Computed values

rhombohedral RbK4AuSb2 [R-3m]; DFT-r2SCAN; lattice constant a 5.970 Å; lattice constant c 29.08 Å; density 3.787 g/cm³; mean distance to the nearest neighbour 3.237 Å
BaLaH5 [C2/c]; PET-MAD-S 1.6 (machine-learned potential); lowest optical phonon at the zone centre (negative if imaginary) -164.3 cm⁻¹